parallel bilayer of GaSe-type AlSe on HfSe2 with its upper layer shifted 5/6 of the cell's long diagonal from AbC CaaC stacking, sites lettered bottom to top, anions in capitals, strained to a common lattice, AbC AbbA at 1/3
functional: r²SCAN+rVV10
remark: not checked against measurements
energy relative to AbC AbbA stacking: 45.81 meV per unit cell
perpendicular distance between facing atomic planes of neighbouring layers: 3.597 angstrom
electrostatic potential offset between vacuum plateaus (top minus bottom): 85.8 mV

amorphous Ga-Zn-O with Ga:Zn = 2:1, O atom (bonded to 2 Ga and 2 Zn; to 2 Ga and 1 Zn without the defect; 3.05 Å from the defect) at interstitial H (charge -1; as a hydroxyl; nearest metals Ga at 2.5 Å, Ga at 2.5 Å, Ga at 2.6 Å, Ga at 3.0 Å and Ga at 3.1 Å)
functional: r2SCAN
remark: such values missed their lab check; a learned potential made the glass; metals trap two of the electrons; includes a lasting rearrangement of the glass
oxygen-17 quadrupolar coupling C_Q: 3.28 MHz
electric field gradient asymmetry parameter: 0.81

TiSi (space group Pnma), vacancy-mediated Pt diffusion, on the Si site, paired with a V_Si, axes b < c < a, rich limits from the pure elements or spontaneous vacancy formation, competing phases ignored
functional: PBEsol on r²SCAN geometries
remark: the same calculation in r2SCAN missed its lab check; an upper bound; diffusion in real samples may be far faster
diffusion activation energy at the equilibrium vacancy concentration under Ti-rich conditions: 4.10 eV
diffusion activation energy at the equilibrium vacancy concentration under Si-rich conditions: 5.81 eV

substitutional Re on the Mo site in amorphous MoN, site-averaged
functional: PBEsol on r²SCAN geometries
remark: not checked against measurements; a learned potential made the glass; sites were chosen for an easy hop of the host's atom
migration barrier into a neighboring Mo vacancy: 1.37 eV

aqueous equilibrium [Cu(CN)(H2O)3] + CN⁻ ⇌ [Cu(CN)2(H2O)]⁻ + 2 H2O, ligand, in any protonation state: cyanide
functional: ωB97M-V/SMD//B3LYP-D4 with no outer waters
remark: this method missed its lab check; the method's mean absolute error on like measurements is 9.3 log units
base-10 logarithm of the binding constant K at 25 °C: 15.3
standard-state reaction Gibbs free energy (25 °C): -87.3 kJ/mol

Si atom adsorbed on the Si-terminated (101) surface of WSi2 (space group C11b), without reconstruction, thermodynamically most stable termination
functional: r²SCAN + transition-state theory with r²SCAN vibrations
remark: this method missed its lab check on pure metals' adatoms; this ideal face wouldn't be stable in equilibrium
log10[Dd (cm²/s)] across [010] at T = 300 °C: -7.1

clean MgO(100) surface, ordered monolayer of the amine C4H11N (R-NH2 → RNH2*, R = butyl), Γ = 3.25 molecules nm⁻², 2/cell
functional: rev-vdW-DF2
total number of gauche linkages in the tails: 0 per cell
mean count of surface attachment bonds: 1 per molecule
average distance from the adsorbate's N to the surface Mg atoms it is bonded to: 2.35 angstrom

corundum (Al2O3), point defect As_O, M_tot = 0 μ_B at q = +1, M_tot = 1 μ_B at q = 0
functional: r2SCAN
remark: a lower electronic state was found; one vibration describes it poorly; such values missed their lab check
SHR in charge state +1, from the geometry of charge state 0: 41
effective vibrational energy ħΩ of the charge +1 state along the +1/0 configuration coordinate: 29 meV
SHR in charge state 0, from the geometry of charge state +1: 81
effective vibrational energy ħΩ of the charge 0 state along the +1/0 configuration coordinate: 27 meV
emission FWHM at 0 K for electron capture in charge state +1: 0.66 eV
emission bandwidth at 0 K for hole capture by a center of charge 0: 0.50 eV

amorphous Ga-Zn-O with Ga:Zn = 1:1, O atom (bonded to 1 Ga and 3 Zn; 3.37 Å from the defect) at an O vacancy (charge 0; the missing O was bonded to 2 Ga and 1 Zn; nearest metals Zn at 1.5 Å, Ga at 1.6 Å, Ga at 2.5 Å, Zn at 3.0 Å and Ga at 3.3 Å)
functional: r2SCAN
remark: not checked against measurements; a learned potential made the glass; with the core hole its sign may differ
initial-state chemical shift of the O 1s binding energy from its mean in the defect-free film: 0.35 eV
initial-state chemical shift of the O 1s XPS binding energy from the same atom's defect-free value: -0.35 eV

extra Mg atom in borophosphosilicate glass at a 3:2:14 ratio of B to P to Si, charge state q = +2, electron chemical potential at midgap, average over the cells' most stable sites
functional: DD-PBE0 on r²SCAN geometries
remark: not checked against measurements; the glass is a bond-switching model
solution energy relative to a free Mg atom: -4.11 eV

gas-phase reaction SiF3(NMe2) → SiHF3 + MeN=CH2
functional: PBE0-D3(BJ)
remark: not checked against measurements
entropy of activation at 298 K and 1 bar (one step): 7 J/(mol K)

transition state of the gas-phase ligand exchange Ru(CH3)Cp(CO)2 + Al(CH3)3 → Ru(CH3)2(CO)2 + Al(CH3)2Cp, singlet pathway, elementary step 1 of 2
functional: ωB97X-D3(BJ)
Ru–C distance (bond broken in the reaction): 2.32 angstrom
Mayer bond order of the Ru–C bond broken in the reaction: 1.15
Al–C distance (bond broken in the reaction): 2.00 angstrom
Mayer bond order of the Al–C bond broken in the reaction: 0.93
Ru–C distance (bond formed in the reaction): 2.80 angstrom
Mayer bond order of the Ru–C bond formed in the reaction: 0.15

an intermediate of the gas-phase ligand exchange WH(O)2Cl + BH3 → WH2(O)2 + BH2Cl, singlet, whose only reacting bonds are the old W-Cl and the new W-H, off the path
functional: PW6B95-D3(BJ)//ωB97X-D3(BJ)
remark: not checked against measurements
enthalpy relative to the separated reactants at 298 K: -143.4 kJ/mol

added Y atom in a-Zr2Al2O7, total charge +3, sample mean over the set of cells
functional: PBEsol on r²SCAN geometries
remark: not checked against measurements; a learned potential made the glass; a lower path may be missing
barrier for 10 Å migration out of its deepest site: 4.10 eV

α-cristobalite SiO2(101) with 4.9 single silanols per nm², band of the skeletal bend at CH bonded to two C and Ru (mixed with the antisymmetric Ru-C stretch of CH bonded to two C and Ru; the lower in wavenumber of 2 such; 2 modes per cell) at the reacting site before the step O-Ru(C5H5)* + H2O → O-Ru(OH)* + CpH (earlier: RuCp2 binds at O-H and loses Cp as CpH), 1.6 nm² cell
functional: rev-vdW-DF2
remark: not checked against measurements
integrated IR absorption intensity per cell, polarised along the surface normal: 1.6 km/mol

In2O3 in the amorphous phase, In atom (bonded to 6 O at 2.10 to 2.28 Å) (the higher in coupling of 2 such), pristine, quenched model 7
functional: r²SCAN with semicore states
remark: such values missed their lab check, which had only other elements; a learned potential made the glass
¹¹⁵In C_Q: -137 MHz